crystal, system, functional, remark, result
elementary step TiCl* → Ti* + Cl* on the Si-terminated (111) surface of C54-TiSi2, -, harmonic transition-state theory on optB88-vdW//rev-vdW-DF2, the same calculation in rev-vdW-DF2 missed its lab check on barriers, "log10 of the rate constant of the forward reaction in s⁻¹ at 200 °C -1.4; log10 of the rate constant of the forward reaction in s⁻¹ at 300 °C 1.0; log10 of the rate constant of the forward reaction in s⁻¹ at 400 °C 2.6; log10(k_rev/s⁻¹) at 300 °C, per site at unit coverages 11.7"
a-Al2O3 slab with 7.2 surface OH per nm², "MoO2Br2 adsorbed on a full inhibitor layer of bis(dimethylamino)dimethylsilane (bound by SiMe2(NMe2)2 + H* → SiC4H12N* + C2H7N; 1.8 per nm²), less one molecule per cell,, 1.11 nm² supercell", transition-state theory on r2SCAN+rVV10, not checked against measurements; one patch of a glass that a learned potential made; the slab has a lower form; with estimated vibrations, "Arrhenius activation energy Ea,des for desorption of the intact molecule, T = 400 °C 1.52 eV; log10 of the pre-exponential factor for molecular desorption in s⁻¹ at 400 °C 18.4; log10 of the rate coefficient for molecular desorption in s⁻¹ at 250 °C 3.8; log10 of the rate coefficient for molecular desorption in s⁻¹ at 400 °C 7.1; log10 of the rate coefficient for molecular desorption in s⁻¹ at 550 °C 9.1"
"K–Sr pair (neutral atoms, isolated)", "lowest-energy state found, with respect to the isolated atoms", scalar-relativistic MP2, not checked against measurements, interaction energy at a separation of 2.6 Å 2.158 eV; interaction energy at a separation of 2.8 Å 1.516 eV; interaction energy at a separation of 3 Å 1.028 eV; interaction energy at a separation of 3.25 Å 0.591 eV; interaction energy at a separation of 3.5 Å 0.314 eV; interaction energy at a separation of 3.75 Å 0.153 eV
a-InGaZnO (In:Ga:Zn = 2:1:1), "Ga atom (bonded to 4 O; 3.81 Å from the defect) at an O vacancy (charge 0; the missing O was bonded to 2 Ga and 1 Zn; nearest metals Ga at 1.4 Å, Ga at 1.5 Å, Zn at 2.1 Å, Ga at 2.8 Å and Ga at 3.7 Å)", r²SCAN, such values missed their lab check; a learned potential made the glass, C_Q(⁷¹Ga) 17.9 MHz; asymmetry parameter η of the electric field gradient tensor 0.76
HCl adsorbate on a clean GaP(110) substrate, "coverage 0.80 per nm², reacted: split into Cl (on Ga) and H (on P), 1 Cl-H bond opened", HSE06-D3//r2SCAN+rVV10, the same calculation in r2SCAN+rVV10 missed its lab check; other products may be lower, "reactive chemisorption energy, gas-phase reference (negative = exothermic) -1.42 eV"
"dried amorphous SiO2 with 1.4 × 10¹⁴ free OH/cm² and strained, exposed surface Si", "GeCl4 adsorbed, 1.45 nm² supercell", r2SCAN+rVV10, not checked against measurements; one patch of a glass that a learned potential made; the slab has a lower form, molecular adsorption energy (negative if bound) -0.57 eV
nitrogen incorporated in place of oxygen in an amorphous Ga-Zn-O network (Ga-to-Zn ratio of 1 to 1), "O site with Ga–O = 1.91 Å and Zn–O = 1.98, 2.00, 2.02 Å before defect formation, EF = E_CBM, chemical potentials from ½N2 and ½O2", HSE06, "a learned potential made the glass; not checked against measurements, and a related check on crystals missed; a single hole may be bound too weakly; one site in one model", formation energy in charge state 0 4.88 eV
all-(111) fcc Ir/rock-salt TaN/fcc Ir junction with 7 atomic planes of N-terminated TaN, "layers named in order from the bottom, domain matching 4:3:4 in surface cells, strain within 0.7%, close-packed rows offset in azimuth by 30° then 30° relative to the preceding layer, one lead twinned relative to the other", r²SCAN, an idealized interface; a lower structure may exist, "upper-interface interlayer spacing, TaN–Ir 2.11 Å; shortest N-Ir distance across the top TaN/Ir interface 2.17 Å; shortest Ta-Ir distance across the top TaN/Ir interface 2.43 Å"
HfClBr2 → HfBr2 + Cl (gas phase), -, B2GP-PLYP-D3(BJ)//ωB97X-D3(BJ), not checked against measurements, dissociation energy at 0 K 5.20 eV
gaseous PtCl2(cod), "cod: 1,5-cyclooctadiene", ωB97M-V//PBE0-D3(BJ), -, ground-spin-state multiplicity 1
"lone tin atom on a free-standing one-layer 1T-SnS2 membrane with two S vacancies, one in each face and as near each other as possible", -, RPBE on r2SCAN+rVV10 geometries, the same calculation in r2SCAN+rVV10 missed its lab check, "E_ads at the most favorable site, referenced to the isolated atom, positive for binding 2.85 eV; energy at the top of the pass-through barrier, relative to the atom far from the sheet -1.32 eV; energy of the lowest-energy site referenced to the adatom on the pristine sheet -0.91 eV; saddle-point energy for permeation through the sheet, relative to an adatom on the pristine sheet 0.63 eV"
first intermediate in the aqueous cleavage of the Si-Si bond of Si(OH)3-SiH3 (a cluster model of silicon) by F⁻ with NH4⁺, "3 further explicit waters, etchant at 1 mol/L, its parts already together, associative path; at this point: adduct", ωB97M-V/SMD//B3LYP-D4, -, bond order (Wiberg) of the Si–Si linkage to the departing fragment 0.86; intrinsic atomic orbital partial charge on the central silicon atom 1.56 e; leaving Si atom charge (IAO) 0.25 e; Wiberg bond index of the newly formed Si–F bond 0.43
Mo_S substitution with a neighbouring V_S on the far side of free-standing 1L 2H-MoS2, -, r2SCAN+rVV10, not checked against measurements, "neutral defect formation energy referenced to bcc Mo and α-S 8.29 eV; E_f (q = 0, Mo-rich) 5.52 eV; E_f (q = 0, S-rich) 11.07 eV"
Cu3Au-type InPt3, cell and coordinates from the r²SCAN meta-GGA, PBEsol, -, ρ₀λ product (constant mean free path approximation) 9.66 ×10⁻¹⁶ Ω m²
atomic O adlayer on Co/Si-terminated CoSi2(110), surface cell area 1.21 nm², harmonic free energies on rev-vdW-DF2, "not checked against measurements; rough, and ignores reactions; a lower bound, as no denser layer was counted", steady coverage at thermodynamic equilibrium under 10 Pa O2 at 200 °C 19.8 per nm²; steady coverage at thermodynamic equilibrium under 10 Pa O2 at 300 °C 19.8 per nm²; steady coverage at thermodynamic equilibrium under 10 Pa O2 at 400 °C 19.8 per nm²
a single Ir adatom on one layer of pseudomorphic Cu on Ir(111), -, transition-state theory on PBEsol with r2SCAN+rVV10's prefactor, "not checked against measurements; the added element's arrangement is assumed; the prefactor is assumed, and may be tenfold off; only a scale, as the barrier is under 3 kT", per-path rate constant for adatom exchange with a surface atom at 400 °C 1.5e+11 s⁻¹
(111) face of Si with one Si–H bond per top-layer atom, "ordered monolayer of the alkyne C8H6 (Si-H* + R-C≡CH → Si-CH=CHR*, R = phenyl), molecular coverage 5.21 nm⁻², 2 per periodic cell", r2SCAN+rVV10 on rev-vdW-DF2 geometries, not checked against measurements, energy of reaction per attached molecule starting from the unfunctionalised substrate and the gas (negative if downhill) -2.42 eV
extra La atom in organosilicate glass (SiCOH) with one methyl group to each Si, EF = E_CBM − Eg/2, r2SCAN+rVV10 on r2SCAN geometries, not checked against measurements; the glass is a bond-switching model; a higher charge may be more stable, charge state with the lowest formation energy 1 e
gas-phase protolysis Ru(EtCp)2 + N2H4 → Ru(NH2NH)(EtCp) + EtCpH, EtCpH: 1-ethylcyclopentadiene, ωB97M-V//ωB97X-D3(BJ), -, Eckart tunnelling factor κ at 100 °C for the highest TS 1; Eckart tunnelling factor κ at 200 °C for the highest TS 1; Eckart tunnelling factor κ at 300 °C for the highest TS 1; Eckart tunnelling factor κ at 400 °C for the highest TS 1
bare TiN(100), "MoF6 adsorbed on a full inhibitor layer of ethanol (bound by EtOH → C2H5O* + ½ H2; 6.7 per nm²), 1.78 nm² cell, gas at 10 Pa", transition-state theory on r2SCAN+rVV10, "not checked against measurements; each molecule is taken to wait as the bound ion; it binds more strongly between the inhibitors; its electronic state is in doubt; the adsorbed precursor is ionized, so this holds only at about one per cell; with estimated vibrations", "log10 of the fractional coverage of physisorbed or chemisorbed intact molecules in equilibrium with the gas at 400 °C, not counting reactions -0.6"
bilayer WSSe with the S–S interface (Se–W–S/S–W–Se) and AbA BcB stacking, "stacking order: bottom → top, anions: uppercase", HSE06 on r2SCAN+rVV10 geometries, not checked against measurements, Ev(Γ) vs. top-surface vacuum level -4.971 eV; fraction of the VBM state localized on layer 1 from the bottom 48 %; fraction of the VBM state localized on layer 2 from the bottom 52 %; conduction band minimum at K relative to the top vacuum level -3.320 eV; proportion of the conduction-band-edge state localised in layer 1 from the bottom 100 %; proportion of the conduction-band-edge state localised in layer 2 from the bottom 0.00 %
elementary step (CH3)3CNH* → (CH3)3CN* + H* on β-Mo2N(001) (Mo/N termination), -, harmonic transition-state theory on r2SCAN+rVV10//rev-vdW-DF2, the same calculation in rev-vdW-DF2 missed its lab check on barriers, "log10 of the rate constant of the forward reaction in s⁻¹ at 200 °C 3.9; log10 of the rate constant of the forward reaction in s⁻¹ at 300 °C 5.6; log10 of the rate constant of the forward reaction in s⁻¹ at 400 °C 6.8; log10(k_rev/s⁻¹) at 300 °C, per site at unit coverages 1.6"
wurtzite-structure Al0.67Sc0.33N with 8.33% of its cation sites occupied by La, "biaxially strained (+1%) (0001) film, single Al28Sc16La4N48 SQS, coherent polarization reversal through the layered hexagonal phase", HSE06 on r2SCAN+rVV10 geometries, not checked against measurements, activation barrier for ferroelectric switching 244.1 meV per formula unit
Nb(110) bearing 0.8 terrace F per nm², "etch step *NbF2 + *F → NbF3(g) (the Nb is an adatom, and takes F from the terrace), 1.23 nm² surface cell", RPBE//r2SCAN+rVV10, not checked against measurements, "reaction energy to the adsorbed products, before desorption 0.40 eV"